compound  symmetry  theory  result
rhombohedral cadmium phosphorus triselenide  R3̄, rhombohedral  r2SCAN+rVV10  Cd-site Vzz -1.68 ×10²¹ V/m²; EFG asymmetry parameter η at the Cd site 0.00; P-site Vzz -0.135 ×10²¹ V/m²; EFG asymmetry parameter η at the P site 0.00; Se-site Vzz 43.7 ×10²¹ V/m²; EFG asymmetry parameter η at the Se site 0.15
monoclinic Ti₂Te  C2/m, monoclinic  DFT-r2SCAN  average Ti Bader charge 0.61 e; average Te Bader charge -1.22 e
orthorhombic Rb₂PtBrCl₃  Amm2, orthorhombic  r2SCAN+rVV10  minimum Pt–Cl interatomic distance 2.31 angstrom; minimum Pt–Br interatomic distance 2.44 angstrom; minimum Rb–Cl interatomic distance 3.31 angstrom
trigonal LiAcCu₂As₂  P3̄m1, trigonal  DFT-HSE06  calculated electronic band gap Eg with SOC included 0.00 eV
cubic BiCu₃O₄  Pm3̄n, cubic  DFT-r2SCAN  total DOS at the Fermi energy calculated with SOC 0.34 per eV per atom
Tl2TeSe3  C2/c  r2SCAN+rVV10  Tl 6s partial density of states at the Fermi level per eV per Tl atom 0.015; Tl 6p partial density of states at the Fermi level per eV per Tl atom 0.006; Te 5s partial density of states at the Fermi level per eV per Te atom 0.005; Te 5p partial density of states at the Fermi level per eV per Te atom 0.026; Se 4p partial density of states at the Fermi level per eV per Se atom 0.030
hexagonal Zr₆AlSb₂  P6̄2m, hexagonal  DFT-r2SCAN  ΔHf -0.67 eV per atom
Rb2MgSn  Cmcm  r2SCAN shifted to the HSE06 gap  calculated absorption threshold measured from the band-gap energy 0.41 eV; photon energy hν at the 10 per micron onset of direct absorption 1.49 eV; optical absorption coefficient for vertical transitions at a wavelength of 589 nm 63 per μm; ideal solar cell efficiency η (thickness L = 0.5 μm, direct absorption) 9.1 %
RbKCl2  R-3m  r2SCAN+rVV10  average Rb Bader charge 0.85 e; average K Bader charge 0.85 e; average Cl Bader charge -0.85 e
tetragonal FeRhAl₂  P4/mmm, tetragonal  DFT-r2SCAN  imaginary part of the dielectric constant due to interband transitions at 0.5 eV 68; imaginary part of the dielectric constant due to interband transitions at 0.75 eV 40; imaginary part of the dielectric constant due to interband transitions at 1 eV 36; imaginary part of the dielectric constant due to interband transitions at 1.25 eV 36; imaginary part of the dielectric constant due to interband transitions at 1.5 eV 36; imaginary part of the dielectric constant due to interband transitions at 2 eV 16
La6AsP2Se3  C2/m  r2SCAN+rVV10  DOS-weighted average of E − EF over occupied As 4p states -2.54 eV; number of electrons in occupied 3p states per P atom 3.8; DOS-weighted average of E − EF over occupied P 3p states -2.64 eV; number of electrons in occupied 4p states per Se atom 4.5; DOS-weighted average of E − EF over occupied Se 4p states -4.14 eV
hexagonal CaYPd₄In₂  P6̄m2, hexagonal  DFT-r2SCAN  ΔHf -0.80 eV per atom